DFT results

formula & case & theory & remark & result \\
\hline
hydroxylated monoclinic HfO₂(-111) surface with 2.3 terminal and 2.3 bridging OH groups per nm² & reaction O-H* + MoOCl4 → O-MoOCl3* + HCl, surface cell area 1.31 nm² & r2SCAN+rVV10 & not checked against measurements & reaction energy (from the separated reactants to the separated products) -1.03 eV \\
clean W(110) surface & reaction C6H5S* + H2O → PhSH + OH* at a full inhibitor layer of benzenethiol (bound by PhSH → C6H5S* + ½ H2; 2.0 per nm²), surface cell area 1.48 nm² & r2SCAN+rVV10 & this method missed its lab check on layers' densities and losses & activation barrier (from the adsorbed state) 1.05 eV; transition-state energy (relative to the separated reactants) 0.71 eV; reaction energy (from the separated reactants to the adsorbed products) 0.48 eV; reaction energy (from the separated reactants to the separated products) 3.61 eV; reaction energy (from the separated reactants to the separated products, with the surface annealed) 3.45 eV; desorption energy of the gaseous product 3.13 eV \\
bare TiN(100) & Mo(CO)6 adsorbed on a full inhibitor layer of trichloro(propyl)silane (bound by Si(nPr)Cl3 → SiC3H7Cl2* + Cl*; 1.7 per nm²), less one molecule per cell,, 1.78 nm² cell & transition-state theory on optB88-vdW//r2SCAN+rVV10 & not checked against measurements; its electronic state is in doubt; with estimated vibrations & Arrhenius activation energy of molecular desorption (250 °C) 1.35 eV; log10 of the rate constant of molecular desorption in s⁻¹ (150 °C) 2.8; log10 of the rate constant of molecular desorption in s⁻¹ (250 °C) 5.9; log10 of the rate constant of molecular desorption in s⁻¹ (350 °C) 8.0 \\
methylated amorphous SiO2 (a model of SiOCH), with 2.8 Si-CH3 and 1.4 OH per nm², carrying the product of O-H* + Ru(EtCp)(NC4H4) → O-Ru(EtCp)* + pyrrole & reaction Ru(EtCp)* + H2 → RuH(EtCp)* + H* (with that H on an atom that held the fragment), 1.45 nm² surface unit cell, gas-phase pressure of 10 Pa & transition-state theory on optB88-vdW//r2SCAN+rVV10 & not checked against measurements; one patch of a glass that a learned potential made; the reference surface relaxed to a lower form; the slab may have a lower form & Arrhenius activation energy of the reaction from the adsorbed state (250 °C) 1.06 eV; log10 of the rate constant of the reaction from the adsorbed state in s⁻¹ (250 °C) 2.8; log10 of the forward rate per site in s⁻¹, ignoring the reverse reaction (250 °C) -3.8 \\
clean Ru(0001) surface & reaction Ru(tmm)(CO)3 → C7H5O3Ru* + H* (by C-H scission; Ru(tmm)(CO)3 = tricarbonyl(trimethylenemethane)ruthenium) at a full inhibitor layer of butylamine (bound by BuNH2 → C4H10N* + ½ H2; 2.5 per nm²), surface cell area 1.57 nm² & r2SCAN+rVV10 & not checked against measurements; the inhibitors move aside, over an unknown barrier & reaction energy (from the separated reactants to the adsorbed products) -0.72 eV \\